Simulation summary

Formula  Case  Functional  Remark  Δε_soft/ε_ion along a  b-axis soft-mode contribution normalized to the b-axis ionic dielectric constant
rutile TiO2  (110) film at 0% biaxial strain, space group P42/mnm, the ideal rutile cell's axes a ≤ b  r2SCAN+rVV10  this method missed its lab check; r2SCAN+rVV10 missed a lab check of how strain shifts anatase's soft mode; undoped rutile TiO2 comes out much too soft  0.99  0.99